Computed values

formula & space group & case & method & surface energy per unit area [J/m²] \\
\hline
IrGeAs & P21/c, #14 & (10-1) surface plane & r²SCAN & 1.27 \\